crystal & symmetry & case & method & remark & result \\
\hline
Ti₃VSi₂C₂ & P3m1 & neutral vacant C site (next to 6 Ti), 32-atom host supercell, chemical potentials taken from the elemental phases & SevenNet-l3i5 (machine-learned potential) & - & defect formation enthalpy ΔH_f 2.32 eV \\
Na4BaS2Br2 & P4/mmm & neutral H interstitial, 36-atom cell, from the pure elements & PBE+D3(BJ) & doubtful: it includes the strain energy of another functional's geometry & defect formation enthalpy ΔH_f 1.64 eV \\
LiMgH₃ & R3c & (11-20) slab, 9.9 Å thick film & DFT-LDA & doubtful: it includes the strain energy of another functional's geometry & surface energy per unit area 0.75 J/m² \\
Cs2NaCoF6 & R-3m & - & r²SCAN & - & largest on-site spin moment 3.118 μ_B \\
MoSi₂C₃ & Imm2 & - & PET-OMat-S (machine-learned potential) & - & E_form 0.23 eV atom⁻¹ \\
cristobalite-type boron arsenate & I-4 & (100) slab, 9.0 Å thick film & PBE+D3 & - & ionization potential 8.50 eV \\
Al2B3N5 & R3m & neutral Al vacancy (site 1 of 2), 40-atom cell & HSEsol & doubtful: the moment doesn't fit the electron count, so bands are partly filled on this k-mesh & calculated widest band gap in the vicinity of the Fermi level 2.530 eV; calculated HOMO-LUMO energy gap ΔE_HL 0.000 eV; net spin magnetic moment per cell 1.502 μ_B; largest on-site spin moment 0.568 μ_B \\
Mg₄SnSiO₈ & F-43m & - & GGA-PBE & - & modulus of rigidity (Hill average) 75.22 GPa; Hill-averaged Young's modulus 191.7 GPa; highest Gamma-point phonon wavenumber of the calculated cell 749.1 1/cm; enthalpy of mixing ΔH_mix from the Fd-3m end members Mg₂SiO₄ and Mg₂SnO₄ 35.38 meV per atom \\